{"formula": "AgCuHgSnTe4", "sg": "I-4, tetragonal", "case": "under 6 GPa", "xc": "optPBE-vdW", "atomic volume [Å3/atom]": 30}
{"formula": "Zn3Pt6CoNi2", "sg": "C2/m, monoclinic", "xc": "MACE-MPA-0 (machine-learned potential)", "atomic volume [Å3/atom]": 14}
{"formula": "Cs2TeBr4I2", "sg": "I4/mmm", "xc": "MACE-MPA-0 (machine-learned potential)", "atomic volume [Å3/atom]": 43}
{"formula": "Hf2IrAg", "sg": "P4/mmm", "xc": "PBEsol", "atomic volume [Å3/atom]": 18}
{"formula": "VZn2Al", "sg": "P4/mmm", "xc": "HISS+SOC", "atomic volume [Å3/atom]": 14}
{"formula": "Ge2Sn7C", "sg": "R3m", "xc": "r²SCAN", "atomic volume [Å3/atom]": 29}
{"formula": "Li2InGaSe4", "sg": "I-4, tetragonal", "case": "under 4.5 GPa", "xc": "r²SCAN", "atomic volume [Å3/atom]": 22}
{"formula": "Cd5HgSe4Te2", "sg": "P3m1, trigonal", "case": "uniaxial [11-20] strain of +4.5%", "xc": "Stillinger-Weber (force field)", "atomic volume [Å3/atom]": 30}